One Xe atom in a-SiO2 after densification (saddle point at a single cell's diffusion bottleneck, in an Si8O8 ring, centered 1.69 Å from the closest atom of the guest-free glass, closest contact d(Xe–O) = 2.70 Å) was studied in r²SCAN+rVV10 (remark: the glass is a bond-switching model), where its guest harm. vib. freq. (highest, glass fixed) equals 190 cm^-1 and its 2nd highest harmonic eigenfrequency of the guest with the glass immobilised equals 130 cm^-1.